Simulation summary

With DFT-r2SCAN, we obtain for Eu2GaO3F [P4/nmm] a DOS at the Fermi level of 0.22 per eV per atom.

With DFT-r2SCAN, we obtain for hexagonal Pd$_2$As [P$\bar{6}$2m] a DOS at the Fermi level of 0.54 per eV per atom.

With DFT-r2SCAN, we obtain for orthorhombic BaEuGa$_4$O$_8$ [Imm2] a DOS at the Fermi level of 0.28 per eV per atom.

With DFT-r2SCAN, we obtain for monoclinic Ba$_2$MgSn$_3$ [Cm] a DOS at the Fermi level of 0.099 per eV per atom.